- monoclinic In2GeSiO7 (#8), Ti_{In}, sublattice concentration 1/6: r2SCAN+rVV10 net spin magnetization integrated over the cell 0.926 μ_B, largest single-site spin moment (m_max) 0.641 μ_B